{"compound": "GaAl₃N₃As", "space_group": "P3m1", "method": "LAK", "electronic density of states near the Fermi level (within about 0.2 eV) [states/eV per atom]": 0.055}
{"compound": "Cu₂ZnCdV₂O₈", "space_group": "C2/m", "system": "biaxially strained by +1.5% in the (001) plane", "method": "r2SCAN", "a [Å]": 8.922, "b [Å]": 5.891, "lattice parameter c [Å]": 6.334, "ρ_calc [g cm⁻³]": 5.335, "mean NN distance [Å]": 1.821, "shortest Zn–neighbor distance in the first coordination shell [Å]": 2.121}
{"compound": "Ga₃SbNAs₃", "space_group": "Amm2", "system": "cell parameters taken from Ga₃AlNAs₃", "method": "PBEsol", "electronic density of states near the Fermi level (within about 0.2 eV) [states/eV per atom]": 0.323}
{"compound": "LiC₂HO₂", "space_group": "P1̄", "system": "uniaxial strain ∥ [100]: +3%", "method": "r²SCAN+D3(BJ)", "computed lowest direct bandgap [eV]": 3.702}